With HSE06+SOC, we obtain for CdTe/InAs0.125Sb0.875 on InSb(110) (remark: a layer has next to no gap; this method failed a lab check: barrier for electrons) an Ec(InAs₀.₁₂₅Sb₀.₈₇₅) - Ec(CdTe) of -0.699 eV.
Calculations on a GaAs/AlAsP (25% P) heterostructure on GaAs(001) with HSE06+SOC yield an Ec(AlAs₀.₇₅P₀.₂₅) - Ec(GaAs) of -0.0318 eV, an Ev(GaAs) - Ev(AlAs₀.₇₅P₀.₂₅) of 0.668 eV, a computed band gap Eg of GaAs of 1.30 eV and a computed band gap Eg of AlAs₀.₇₅P₀.₂₅ of 1.94 eV.
Calculations on In0.625Ga0.375P/In0.3125Al0.5625Ga0.125As on In0.375Al0.625As(001) with HSE06+SOC yield an Ec(In₀.₃₁₂₅Al₀.₅₆₂₅Ga₀.₁₂₅As) - Ec(In₀.₆₂₅Ga₀.₃₇₅P) of 0.219 eV, an Ev(In₀.₆₂₅Ga₀.₃₇₅P) - Ev(In₀.₃₁₂₅Al₀.₅₆₂₅Ga₀.₁₂₅As) of -0.0969 eV, a computed band gap Eg of In₀.₆₂₅Ga₀.₃₇₅P of 1.48 eV and a computed band gap Eg of In₀.₃₁₂₅Al₀.₅₆₂₅Ga₀.₁₂₅As of 1.60 eV.
Calculations on an AlGaSb (56.25% Al)/InP heterostructure on InAs₀.₆₂₅P₀.₃₇₅(001) with HSE06+SOC yield an Ec(InP) - Ec(Al₀.₅₆₂₅Ga₀.₄₃₇₅Sb) of -0.788 eV, an Ev(Al₀.₅₆₂₅Ga₀.₄₃₇₅Sb) - Ev(InP) of 0.801 eV, a computed band gap Eg of Al₀.₅₆₂₅Ga₀.₄₃₇₅Sb of 1.14 eV and a computed band gap Eg of InP of 1.15 eV.
With HSE06+SOC, we obtain for a Hg₀.₅Zn₀.₁₈₇₅Mg₀.₃₁₂₅Se/ZnMgSe (18.75% Zn) heterostructure on InP(001) an Ec(Zn₀.₁₈₇₅Mg₀.₈₁₂₅Se) - Ec(Hg₀.₅Zn₀.₁₈₇₅Mg₀.₃₁₂₅Se) of 1.32 eV, an Ev(Hg₀.₅Zn₀.₁₈₇₅Mg₀.₃₁₂₅Se) - Ev(Zn₀.₁₈₇₅Mg₀.₈₁₂₅Se) of 0.737 eV, a computed band gap Eg of Hg₀.₅Zn₀.₁₈₇₅Mg₀.₃₁₂₅Se of 1.16 eV and a computed band gap Eg of Zn₀.₁₈₇₅Mg₀.₈₁₂₅Se of 3.22 eV.
Calculations on an In₀.₈₇₅Ga₀.₁₂₅As₀.₇₅Sb₀.₂₅/InGaAs (93.75% In) heterostructure on InAs(001) with HSE06+SOC yield an Ec(In₀.₉₃₇₅Ga₀.₀₆₂₅As) - Ec(In₀.₈₇₅Ga₀.₁₂₅As₀.₇₅Sb₀.₂₅) of -0.0897 eV, an Ev(In₀.₈₇₅Ga₀.₁₂₅As₀.₇₅Sb₀.₂₅) - Ev(In₀.₉₃₇₅Ga₀.₀₆₂₅As) of 0.264 eV, a computed band gap Eg of In₀.₈₇₅Ga₀.₁₂₅As₀.₇₅Sb₀.₂₅ of 0.103 eV and a computed band gap Eg of In₀.₉₃₇₅Ga₀.₀₆₂₅As of 0.277 eV.
With HSE06+SOC, we obtain for AlP0.25Sb0.75/GaAs0.5Sb0.5 on InP(001) an Ec(GaAs₀.₅Sb₀.₅) - Ec(AlP₀.₂₅Sb₀.₇₅) of -0.293 eV, an Ev(AlP₀.₂₅Sb₀.₇₅) - Ev(GaAs₀.₅Sb₀.₅) of -0.243 eV, a computed band gap Eg of AlP₀.₂₅Sb₀.₇₅ of 1.28 eV and a computed band gap Eg of GaAs₀.₅Sb₀.₅ of 0.741 eV.
Calculations on an InAsP (56.25% P)/In₀.₃₁₂₅Al₀.₄₃₇₅Ga₀.₂₅As heterostructure on InAs₀.₄₃₇₅P₀.₅₆₂₅(001) with HSE06+SOC yield an Ec(In₀.₃₁₂₅Al₀.₄₃₇₅Ga₀.₂₅As) - Ec(InAs₀.₄₃₇₅P₀.₅₆₂₅) of 0.340 eV, an Ev(InAs₀.₄₃₇₅P₀.₅₆₂₅) - Ev(In₀.₃₁₂₅Al₀.₄₃₇₅Ga₀.₂₅As) of -0.140 eV, a computed band gap Eg of InAs₀.₄₃₇₅P₀.₅₆₂₅ of 0.876 eV and a computed band gap Eg of In₀.₃₁₂₅Al₀.₄₃₇₅Ga₀.₂₅As of 1.08 eV.
With HSE06+SOC, we obtain for a MgSTe (87.5% Te)/MgTe heterostructure on MgS₀.₁₂₅Te₀.₈₇₅(001) an Ec(MgTe) - Ec(MgS₀.₁₂₅Te₀.₈₇₅) of 0.251 eV, an Ev(MgS₀.₁₂₅Te₀.₈₇₅) - Ev(MgTe) of -0.0347 eV, a computed band gap Eg of MgS₀.₁₂₅Te₀.₈₇₅ of 2.80 eV and a computed band gap Eg of MgTe of 3.02 eV.
Calculations on an In₀.₁₂₅Al₀.₆₂₅Ga₀.₂₅N/InGaN (25% In) heterostructure on GaN(0001) with HSE06+SOC yield an Ec(In₀.₂₅Ga₀.₇₅N) - Ec(In₀.₁₂₅Al₀.₆₂₅Ga₀.₂₅N) of -1.00 eV, a computed band gap Eg of In₀.₁₂₅Al₀.₆₂₅Ga₀.₂₅N of 3.82 eV and a computed band gap Eg of In₀.₂₅Ga₀.₇₅N of 2.30 eV.
Calculations on a ZnCdSe (43.75% Zn)/Zn₀.₄₃₇₅Cd₀.₃₁₂₅Mg₀.₂₅Se₀.₆₂₅Te₀.₃₇₅ heterostructure on InP(001) with HSE06+SOC yield an Ec(Zn₀.₄₃₇₅Cd₀.₃₁₂₅Mg₀.₂₅Se₀.₆₂₅Te₀.₃₇₅) - Ec(Zn₀.₄₃₇₅Cd₀.₅₆₂₅Se) of 0.498 eV, an Ev(Zn₀.₄₃₇₅Cd₀.₅₆₂₅Se) - Ev(Zn₀.₄₃₇₅Cd₀.₃₁₂₅Mg₀.₂₅Se₀.₆₂₅Te₀.₃₇₅) of -0.375 eV, a computed band gap Eg of Zn₀.₄₃₇₅Cd₀.₅₆₂₅Se of 1.68 eV and a computed band gap Eg of Zn₀.₄₃₇₅Cd₀.₃₁₂₅Mg₀.₂₅Se₀.₆₂₅Te₀.₃₇₅ of 1.81 eV.
With HSE06+SOC, we obtain for a ZnCdSe (50% Zn)/InP heterostructure on InP(110) (remark: this method failed a lab check: barrier for electrons) an Ec(InP) - Ec(Zn₀.₅Cd₀.₅Se) of 0.0604 eV.
With HSE06+SOC, we obtain for ZnTe/Zn0.25Cd0.75Se on ZnTe(001) an Ec(Zn₀.₂₅Cd₀.₇₅Se) - Ec(ZnTe) of -1.26 eV, an Ev(ZnTe) - Ev(Zn₀.₂₅Cd₀.₇₅Se) of 0.744 eV, a computed band gap Eg of ZnTe of 1.99 eV and a computed band gap Eg of Zn₀.₂₅Cd₀.₇₅Se of 1.47 eV.
With HSE06+SOC, we obtain for a GaP/GaAs heterostructure on GaAs₀.₀₆₂₅P₀.₉₃₇₅(001) an Ec(GaAs) - Ec(GaP) of 0.00161 eV, an Ev(GaP) - Ev(GaAs) of -0.705 eV, a computed band gap Eg of GaP of 2.18 eV and a computed band gap Eg of GaAs of 1.48 eV.
Calculations on an In₀.₁₈₇₅Al₀.₆₂₅Ga₀.₁₈₇₅As/In₀.₄₃₇₅Ga₀.₅₆₂₅As₀.₈₁₂₅P₀.₁₈₇₅ heterostructure on GaAs(001) with HSE06+SOC yield an Ec(In₀.₄₃₇₅Ga₀.₅₆₂₅As₀.₈₁₂₅P₀.₁₈₇₅) - Ec(In₀.₁₈₇₅Al₀.₆₂₅Ga₀.₁₈₇₅As) of -0.518 eV, an Ev(In₀.₁₈₇₅Al₀.₆₂₅Ga₀.₁₈₇₅As) - Ev(In₀.₄₃₇₅Ga₀.₅₆₂₅As₀.₈₁₂₅P₀.₁₈₇₅) of -0.328 eV, a computed band gap Eg of In₀.₁₈₇₅Al₀.₆₂₅Ga₀.₁₈₇₅As of 1.83 eV and a computed band gap Eg of In₀.₄₃₇₅Ga₀.₅₆₂₅As₀.₈₁₂₅P₀.₁₈₇₅ of 0.985 eV.
With HSE06+SOC, we obtain for a Ge/HgMgS (31.25% Hg) heterostructure on Ge(110) (remark: this method failed a lab check: barrier for electrons) an Ec(Hg₀.₃₁₂₅Mg₀.₆₈₇₅S) - Ec(Ge) of -0.232 eV.